DFT results

[PBE0] o-HfO2 in Pca21, magnesium–vacancy complex (Mg_Hf–V_O): association energy ((Mg_Hf–V_O)^{0} from Mg_Hf^{2-} + V_O^{2+}, positive means attraction) = 1.60 eV, association energy ((Mg_Hf–V_O)^{-} from Mg_Hf^{2-} + V_O^{+}, positive means attraction) = 0.83 eV, association energy ((Mg_Hf–V_O)^{2-} from Mg_Hf^{2-} + V_O^{0}, positive means attraction) = 0.09 eV, association energy ((Mg_Hf–V_O)^{4-} from Mg_Hf^{2-} + V_O^{2-}, positive means attraction) = -0.44 eV